compound	space group	case	theory	remark	result
HfPdIn	P-62m	-	PET-OMAD-S (machine-learned potential)	-	elastic stiffness constant C44 80.52 GPa; Poisson's ratio from the Hill-averaged bulk and shear moduli 0.343; longitudinal sound velocity vl (polycrystalline) 4.033 km s⁻¹; transverse sound velocity vt of the polycrystalline aggregate 1.971 km s⁻¹; elastic Debye temperature θD 248.7 K
IrPdGe2	Pmn21	(100) surface, 10.9 Å film	LDA	doubtful: it includes the strain energy of another functional's geometry	E_surf 1.80 J/m^2
LiScAuAl(1 1 0) surface	F-43m	4.5 Å film	HSE06	doubtful: the gap is so narrow that the bands may be crossed or inverted	theoretical E_gap 0.14 eV
V5W4Ru	-	(101) surface slab, about 9 Å thick ({510} on the underlying cubic axes)	HSE06	-	electronic density of states near the Fermi level (within about 0.2 eV) 0.535 states/eV per atom